DFT results

L12 TiIr3 in Pm-3m, (111) surface, 11.1 Å film by optB88-vdW → γ_surf 2.79 J/m2
Rh₇Nb₃ in C2/m, (1 0 0) facet, 6.9 Å film by r2SCAN+D3(BJ)-ATM → γ_surf 2.75 J/m2
Sn₄ZnCo₂ in R-3m, (10-11) facet, 10.8 Å film by hybrid DFT (HSE06) (remark: doubtful: it includes the strain energy of another functional's geometry) → γ_surf 0.99 J/m2
Bi₂Ni₃Te₂ in C2/m, (0 0 1) facet, 11.5 Å film by r2SCAN+rVV10 → γ_surf 0.56 J/m2
InSnI3 in R-3, (11-20) surface, 8.0 Å film by SCAN (remark: doubtful: it includes the strain energy of another functional's geometry) → γ_surf 0.09 J/m2
SnCoF₆ in R-3, (10-10) facet, 6.0 Å film by DFT (r2SCAN) → γ_surf 0.59 J/m2
Sr3Au2Sn in P4/mmm, (101) surface, 14.4 Å film by PET-MAD-S 1.6 (machine-learned potential) → γ_surf 0.83 J/m2
Al₅AgNi₄ in P4/mmm, (1 1 0) facet, 8.1 Å film by DFT (PBEsol) → γ_surf 1.63 J/m2
Co₂WTi₃ in P4/mmm, (1 1 0) facet, 8.6 Å film by r2SCAN+rVV10 → γ_surf 2.64 J/m2
WCr8 in I4/mmm, (110) surface, 6.1 Å film by PET-OMat-S (machine-learned potential) → γ_surf 3.22 J/m2
Ni₄Si in I4/m, (1 1 0) facet, 15.3 Å film by PET-OMAD-S (machine-learned potential) → γ_surf 2.65 J/m2
Al₅TaTi₄ in P4/mmm, (1 1 0) facet, 7.9 Å film by r2SCAN+SOC (remark: doubtful: it includes the strain energy of another functional's geometry) → γ_surf 1.88 J/m2
Nb2Au3 in I4/mmm, (110) surface, 8.1 Å film by SevenNet-0 (machine-learned potential) → γ_surf 1.20 J/m2
HfRb₂F₆ in P-3m1, (11-20) facet, 9.1 Å film by PET-MAD-S 1.6 (machine-learned potential) → γ_surf 0.38 J/m2
Mg2ScPd2 in P-3m1, (11-20) surface, 9.0 Å film by hybrid DFT (HSE06) (remark: doubtful: it includes the strain energy of another functional's geometry) → γ_surf 1.08 J/m2
GaAlP2 in R-3m, (11-20) surface, 5.8 Å film by hybrid DFT (HSE06) → γ_surf 1.03 J/m2
BaSrAl2 in Cmcm, (110) surface, 13.1 Å film by DFT (PBEsol) → γ_surf 0.67 J/m2
wolframite-type VInO₄, (0 0 1) facet, 7.4 Å film by hybrid DFT (HSE06) → γ_surf 1.00 J/m2
PdPt₂ in I4/mmm, (1 1 0) facet, 9.8 Å film by SevenNet-0 (machine-learned potential) → γ_surf 1.56 J/m2
VCrMnSi in F-43m, (110) surface, 8.0 Å film by DFT (r2SCAN) (remark: doubtful) → γ_surf 2.29 J/m2
Al₅NiPd₄ in P4/mmm, (1 1 0) facet, 4.2 Å film by SevenNet-0 (machine-learned potential) → γ_surf 1.24 J/m2
LaGe in Cmcm, (100) surface, 6.8 Å film by DFT (r2SCAN) → γ_surf 1.29 J/m2
AlCu₄Y₅ in P4/mmm, (1 0 1) facet, 10.1 Å film by optB88-vdW (remark: doubtful: it includes the strain energy of another functional's geometry) → γ_surf 1.52 J/m2
ZnRhSr in Pnma, (1 1 0) facet, 7.7 Å film by DFT (PBEsol) → γ_surf 1.03 J/m2
LaIrAl2 in R3m, (11-20) surface, 4.4 Å film by hybrid DFT (HSE06) (remark: doubtful: it includes the strain energy of another functional's geometry) → γ_surf 1.35 J/m2
AlRhRuTi in F-43m, (1 1 0) facet, 4.3 Å film by optB88-vdW (remark: doubtful: it includes the strain energy of another functional's geometry) → γ_surf 2.38 J/m2
MgCd3STe3 in R3m, (11-20) surface, 11.2 Å film by HISS (remark: doubtful: it includes the strain energy of another functional's geometry) → γ_surf 0.27 J/m2
Pd₆Fe₂V in Fmmm, (0 0 1) facet, 11.5 Å film by MACE-MPA-0 (machine-learned potential) → γ_surf 1.72 J/m2
BiCdSb in P3m1, (11-20) facet, 8.5 Å film by DFT (PBEsol) → γ_surf 0.43 J/m2
Cr₅W in C2/m, (1 1 0) facet, 11.0 Å film by r2SCAN+rVV10 → γ_surf 4.09 J/m2
CdAuKS₂ in P2/c, (0 1 0) facet, 21.4 Å film by SCAN+rVV10 (remark: doubtful: it includes the strain energy of another functional's geometry) → γ_surf 0.57 J/m2
Cu₂AuRh in P4/mmm, (1 1 0) facet, 5.8 Å film by DFT (PBEsol) → γ_surf 1.83 J/m2